Computed values

GaAsHBr in P3m1 | HSE06+D3 | net spin moment: 0.00 Bohr magnetons per atom
KAsP2O7 in P-1 | HSE06 | theoretical band gap: 6.18 eV